Computed values

[r²SCAN] La2Pt3CuSi4 (space group P-4m2): ⟨q_Bader⟩(La) = 1.61 e, ⟨q_Bader⟩(Pt) = -1.77 e, ⟨q_Bader⟩(Cu) = -0.16 e, ⟨q_Bader⟩(Si) = 0.56 e
[r2SCAN+rVV10] C16H9ClO4 (space group P-1, #2): conduction-band effective mass = 8.30 m_0
[r²SCAN] dugganite-type Pb3Zn3V2TeO14: conduction-band effective mass = 0.68 m_0
[r²SCAN] W3RhB3 (space group Cmcm, #63): compression modulus = 344 GPa
[r2SCAN+U+rVV10] Mn7Sb10O18Br8 (space group P-1, #2): ⟨q_Bader⟩(Mn) = 1.49 e, ⟨q_Bader⟩(Sb) = 1.92 e, ⟨q_Bader⟩(O) = -1.33 e, ⟨q_Bader⟩(Br) = -0.71 e
[r²SCAN] 54R-ZnS: ⟨q_Bader⟩(Zn) = 0.96 e, ⟨q_Bader⟩(S) = -0.96 e
[r²SCAN] Ba2Ag2TeSeF2 (space group P4mm, #99): formation energy relative to the convex hull = 4 meV/atom, cohesive energy of the solid = 4.28 eV/atom, D_calc = 6.41 g/cm³, ΔEf with SOC = -2.231 eV/atom
[r2SCAN+rVV10] Ta3Te2 (space group I4/mmm): average interband ε₂ between 800 and 2500 nm = 19
[r²SCAN] La2Zn5Si3 (space group P-4m2, #115): width of the energy range where the principal components of Re ε differ in sign = 0.00 eV, average interband ε₂ between 800 and 2500 nm = 52
[r²SCAN] Nb2Co2Ni (space group Immm): formation energy from the elements = -0.03 eV/atom
[r2SCAN+U] TlCoCl3 (space group Pbca): E(VB) − E(VB−1) in the spin channel of the valence-band maximum = 0.00 eV
[r²SCAN] Ba2PtSn (space group P2_1/m, #11): ε′(633 nm) = 3.2, imaginary part of the dielectric function at 633 nm = 11
[r²SCAN] RbH2I3O9 (space group P1, #1): modulus of rigidity (G) = 13.1 GPa, Young's modulus E = 33.1 GPa, Poisson ratio (ν) = 0.26, D_calc = 4.48 g/cm³, bulk modulus under hydrostatic loading = 22.8 GPa, AU = 0.45
[r2SCAN+rVV10] C12H8CuN8NiO4 (space group C2/c, #15): calculated band-gap energy = 1.34 eV
[r2SCAN+rVV10] NH4SmHP3O10 (space group P-1, #2): electric field gradient (EFG) Vzz at nitrogen nuclei = -1.04 ×10²¹ V/m², quadrupole asymmetry parameter for nitrogen = 0.32, magnitude of e²qQ/h at the N site = 0.516 MHz, highest-frequency N NQR line = 0.428 MHz
[r2SCAN+rVV10] RbLa2AuS4 (space group Cmcm): number of electrons in occupied 4p states per Rb atom = 6.0, occupied Rb 4p band center relative to the valence band maximum = -10.40 eV, number of electrons in occupied 5d states per La atom = 1.8, number of electrons in occupied 4f states per La atom = 0.2, occupied La 4f band center relative to the valence band maximum = -1.51 eV, number of electrons in occupied 5d states per Au atom = 9.6
[r²SCAN] TaRh2 (space group Pnma, #62): λ_dip (reflectance) = 520 nm, dip reflectivity R_dip = 51 %
[r²SCAN] Pt2Si3 (space group Pnma, #62): platinum 5d density of states at the Fermi energy per eV per platinum atom = 0.11, silicon 3p density of states at the Fermi energy per eV per silicon atom = 0.20
[r²SCAN] Hf3Ti2Al4 (space group C2/m, #12): elastic constant C46 = 3.4 GPa
[r2SCAN+rVV10 shifted to the HSE06 gap] SeS2 (space group C2, #5): refractive index at 589 nm for light polarized almost perpendicular to the bc plane = 2.28, refractive index along the b axis at 589 nm = 2.45, refractive index (589 nm, 5° from c) = 3.39
[r2SCAN+rVV10] C7H5NO5Pb (space group P2_1/c, #14): modulus of rigidity (G) = 9.6 GPa, Young's modulus E = 26.0 GPa, Poisson ratio (ν) = 0.36, D_calc = 3.34 g/cm³, bulk modulus under hydrostatic loading = 26.3 GPa, AU = 4.6
[r2SCAN+U] BaCuZn2F8 (space group P-1): ⟨q_Bader⟩(Ba) = 1.75 e, ⟨q_Bader⟩(Cu) = 1.46 e, ⟨q_Bader⟩(Zn) = 1.49 e, ⟨q_Bader⟩(F) = -0.78 e
[r2SCAN + spin-orbit coupling] CaLa2Te4 (space group I-42d): electronic band gap at the r2SCAN+SOC level = 1.31 eV
[r²SCAN] CsPtSn2 (space group Cmcm, #63): platinum 5d density of states at the Fermi energy per eV per platinum atom = 0.28, tin 5s density of states at the Fermi energy per eV per tin atom = 0.045, tin 5p density of states at the Fermi energy per eV per tin atom = 0.60